orthorhombic Cs2S5 (#19)
functional: r2SCAN+rVV10 and r2SCAN
strongest IR peak position: 497 1/cm
infrared intensity IIR of the strongest IR-active phonon: 119 km/mol
IR intensity summed over all modes: 511 km/mol
wavenumber of the highest-lying longitudinal polar phonon: 512 1/cm

BaCdP2O7 (P-1)
functional: DFT (r2SCAN)
strongest IR peak position: 1057 1/cm
infrared intensity IIR of the strongest IR-active phonon: 1265 km/mol
IR intensity summed over all modes: 6934 km/mol
wavenumber of the highest-lying longitudinal polar phonon: 1226 1/cm

triclinic Al4Sr3O9 (#2)
functional: DFT (r2SCAN)
strongest IR peak position: 772 1/cm
infrared intensity IIR of the strongest IR-active phonon: 1016 km/mol
IR intensity summed over all modes: 9195 km/mol
wavenumber of the highest-lying longitudinal polar phonon: 909 1/cm

orthorhombic Pt2MgAgO6 (#65)
functional: r2SCAN and HSE06
strongest IR peak position: 565 1/cm
infrared intensity IIR of the strongest IR-active phonon: 1868 km/mol
IR intensity summed over all modes: 4751 km/mol
wavenumber of the highest-lying longitudinal polar phonon: 703 1/cm

orthorhombic FeMnYO5 (#55)
functional: r2SCAN+U and HSE06
strongest IR peak position: 436 1/cm
infrared intensity IIR of the strongest IR-active phonon: 1926 km/mol
IR intensity summed over all modes: 7908 km/mol
wavenumber of the highest-lying longitudinal polar phonon: 780 1/cm

scheelite-type CrSrO4
functional: DFT (r2SCAN)
strongest IR peak position: 904 1/cm
infrared intensity IIR of the strongest IR-active phonon: 1909 km/mol
IR intensity summed over all modes: 3501 km/mol
wavenumber of the highest-lying longitudinal polar phonon: 993 1/cm

tetragonal CuSrPS4 (#82)
functional: r2SCAN+rVV10 and r2SCAN
strongest IR peak position: 525 1/cm
infrared intensity IIR of the strongest IR-active phonon: 1001 km/mol
IR intensity summed over all modes: 1951 km/mol
wavenumber of the highest-lying longitudinal polar phonon: 553 1/cm

AlVO4 (C2/m)
functional: DFT (r2SCAN)
strongest IR peak position: 543 1/cm
infrared intensity IIR of the strongest IR-active phonon: 2184 km/mol
IR intensity summed over all modes: 8224 km/mol
wavenumber of the highest-lying longitudinal polar phonon: 1077 1/cm

monoclinic MgSeF6 (#14)
functional: DFT (r2SCAN)
strongest IR peak position: 323 1/cm
infrared intensity IIR of the strongest IR-active phonon: 1028 km/mol
IR intensity summed over all modes: 3896 km/mol
wavenumber of the highest-lying longitudinal polar phonon: 602 1/cm

monoclinic InBr3 (#12)
functional: r2SCAN+rVV10 and r2SCAN
strongest IR peak position: 162 1/cm
infrared intensity IIR of the strongest IR-active phonon: 124 km/mol
IR intensity summed over all modes: 424 km/mol
wavenumber of the highest-lying longitudinal polar phonon: 225 1/cm

monoclinic Mg2Te2O7 (#8)
functional: DFT (r2SCAN)
strongest IR peak position: 315 1/cm
infrared intensity IIR of the strongest IR-active phonon: 814 km/mol
IR intensity summed over all modes: 7190 km/mol
wavenumber of the highest-lying longitudinal polar phonon: 854 1/cm

rhombohedral ZrMgO3 (#148)
functional: DFT (r2SCAN)
strongest IR peak position: 310 1/cm
infrared intensity IIR of the strongest IR-active phonon: 1545 km/mol
IR intensity summed over all modes: 4695 km/mol
wavenumber of the highest-lying longitudinal polar phonon: 738 1/cm

monoclinic Mo3Gd2O12
functional: r2SCAN and HSE06
strongest IR peak position: 678 1/cm
infrared intensity IIR of the strongest IR-active phonon: 3336 km/mol
IR intensity summed over all modes: 15685 km/mol
wavenumber of the highest-lying longitudinal polar phonon: 963 1/cm

monoclinic Cs2KCoC6N6 (#14)
functional: DFT (r2SCAN)
strongest IR peak position: 2173 1/cm
infrared intensity IIR of the strongest IR-active phonon: 360 km/mol
IR intensity summed over all modes: 1824 km/mol
wavenumber of the highest-lying longitudinal polar phonon: 2178 1/cm

tetragonal ZrSrBaO4 (#107)
functional: DFT (r2SCAN)
strongest IR peak position: 548 1/cm
infrared intensity IIR of the strongest IR-active phonon: 1863 km/mol
IR intensity summed over all modes: 7545 km/mol
wavenumber of the highest-lying longitudinal polar phonon: 688 1/cm

cubic Zn4P6N12S (#217)
functional: DFT (r2SCAN)
strongest IR peak position: 1028 1/cm
infrared intensity IIR of the strongest IR-active phonon: 12710 km/mol
IR intensity summed over all modes: 27323 km/mol
wavenumber of the highest-lying longitudinal polar phonon: 1151 1/cm

Ca2Nb2O7 (P21)
functional: DFT (r2SCAN)
strongest IR peak position: 185 1/cm
infrared intensity IIR of the strongest IR-active phonon: 1228 km/mol
IR intensity summed over all modes: 15161 km/mol
wavenumber of the highest-lying longitudinal polar phonon: 889 1/cm

rhombohedral AuK3Se2 (#167)
functional: r2SCAN+rVV10 and r2SCAN
strongest IR peak position: 140 1/cm
infrared intensity IIR of the strongest IR-active phonon: 166 km/mol
IR intensity summed over all modes: 503 km/mol
wavenumber of the highest-lying longitudinal polar phonon: 252 1/cm

trigonal AlInCaF6 (#149)
functional: DFT (r2SCAN)
strongest IR peak position: 560 1/cm
infrared intensity IIR of the strongest IR-active phonon: 938 km/mol
IR intensity summed over all modes: 2885 km/mol
wavenumber of the highest-lying longitudinal polar phonon: 635 1/cm

cubic ZrBaS3 (#221)
functional: r2SCAN+rVV10 and r2SCAN
strongest IR peak position: 337 1/cm
infrared intensity IIR of the strongest IR-active phonon: 3339 km/mol
IR intensity summed over all modes: 7031 km/mol
wavenumber of the highest-lying longitudinal polar phonon: 435 1/cm

triclinic MnMgSiO5 (#2)
functional: r2SCAN+U and HSE06
strongest IR peak position: 625 1/cm
infrared intensity IIR of the strongest IR-active phonon: 1146 km/mol
IR intensity summed over all modes: 9034 km/mol
wavenumber of the highest-lying longitudinal polar phonon: 1032 1/cm

Li2NiO2 (Immm)
functional: r2SCAN+U
strongest IR peak position: 565 1/cm
infrared intensity IIR of the strongest IR-active phonon: 925 km/mol
IR intensity summed over all modes: 2441 km/mol
wavenumber of the highest-lying longitudinal polar phonon: 741 1/cm

orthorhombic La2NCl3 (#72)
functional: DFT (r2SCAN)
strongest IR peak position: 333 1/cm
infrared intensity IIR of the strongest IR-active phonon: 1660 km/mol
IR intensity summed over all modes: 3926 km/mol
wavenumber of the highest-lying longitudinal polar phonon: 549 1/cm

monoclinic Cr3Mn3O8 (#12)
functional: r2SCAN+U and HSE06
strongest IR peak position: 465 1/cm
infrared intensity IIR of the strongest IR-active phonon: 1913 km/mol
IR intensity summed over all modes: 9062 km/mol
wavenumber of the highest-lying longitudinal polar phonon: 710 1/cm

RbAs (P212121)
functional: r2SCAN+rVV10 and r2SCAN
strongest IR peak position: 113 1/cm
infrared intensity IIR of the strongest IR-active phonon: 18.9 km/mol
IR intensity summed over all modes: 108 km/mol
wavenumber of the highest-lying longitudinal polar phonon: 211 1/cm

Cs2GeCl6 (Fm-3m)
functional: r2SCAN+rVV10 and r2SCAN
strongest IR peak position: 294 1/cm
infrared intensity IIR of the strongest IR-active phonon: 722 km/mol
IR intensity summed over all modes: 1086 km/mol
wavenumber of the highest-lying longitudinal polar phonon: 323 1/cm

anosovite-type Ta3N5
functional: DFT (r2SCAN)
strongest IR peak position: 462 1/cm
infrared intensity IIR of the strongest IR-active phonon: 8698 km/mol
IR intensity summed over all modes: 24835 km/mol
wavenumber of the highest-lying longitudinal polar phonon: 954 1/cm

orthorhombic WCs2S4 (#62)
functional: r2SCAN+rVV10 and r2SCAN
strongest IR peak position: 467 1/cm
infrared intensity IIR of the strongest IR-active phonon: 353 km/mol
IR intensity summed over all modes: 1155 km/mol
wavenumber of the highest-lying longitudinal polar phonon: 494 1/cm

orthorhombic CdHgTe2 (#31)
functional: r2SCAN+rVV10 and r2SCAN
strongest IR peak position: 117 1/cm
infrared intensity IIR of the strongest IR-active phonon: 111 km/mol
IR intensity summed over all modes: 525 km/mol
wavenumber of the highest-lying longitudinal polar phonon: 157 1/cm

monoclinic TiAg2Te3O12 (#12)
functional: DFT (r2SCAN)
strongest IR peak position: 662 1/cm
infrared intensity IIR of the strongest IR-active phonon: 3601 km/mol
IR intensity summed over all modes: 19517 km/mol
wavenumber of the highest-lying longitudinal polar phonon: 825 1/cm

Bi2ZnO4 (C2/m)
functional: DFT (r2SCAN)
strongest IR peak position: 133 1/cm
infrared intensity IIR of the strongest IR-active phonon: 1615 km/mol
IR intensity summed over all modes: 5745 km/mol
wavenumber of the highest-lying longitudinal polar phonon: 588 1/cm

triclinic Mg3Si4O12H2 (#2)
functional: r2SCAN+rVV10 and r2SCAN
strongest IR peak position: 1026 1/cm
infrared intensity IIR of the strongest IR-active phonon: 2603 km/mol
IR intensity summed over all modes: 13409 km/mol
wavenumber of the highest-lying longitudinal polar phonon: 3823 1/cm